At the ωB97M-V//ωB97X-D3(BJ) level, gaseous Cu(OMe)2 (name: dimethoxocopper) shows a copper 3d content of the orbital containing the added electron in the relaxed negative ion of 54 %, an oxygen 2p content of the orbital containing the added electron in the relaxed negative ion of 27 %, a copper 4s content of the orbital containing the added electron in the relaxed negative ion of 12 % and a root-mean-square orbital radius r_rms of the excess electron (relaxed anion) of 1.5 angstrom. According to ωB97M-V//ωB97X-D3(BJ), gaseous Cu(NH2)(acac) (name: (acetylacetonato)(amido)copper) has a copper 3d content of the orbital containing the added electron in the relaxed negative ion of 51 %, a nitrogen 2p content of the orbital containing the added electron in the relaxed negative ion of 27 %, a copper 4s content of the orbital containing the added electron in the relaxed negative ion of 12 %, an oxygen 2p content of the orbital containing the added electron in the relaxed negative ion of 5 % and a root-mean-square orbital radius r_rms of the excess electron (relaxed anion) of 1.6 angstrom.